Computed values

compound	symmetry	case	functional	remark	net spin moment of the cell [μB]	largest spin moment on one atom [μB]
silicon dioxide (SiO2)	P212121	Fe_Si (site 2 of 2), site fraction 1/8	PBEsol	-	4	2.869
NiTeO4	P-1	neutral V_O (next to 2 Ni and 1 Te), 36 atoms per supercell	PBEsol	doubtful: it relaxed to a cell whose proportions differ from the given one's by over 8%	0.000	1.445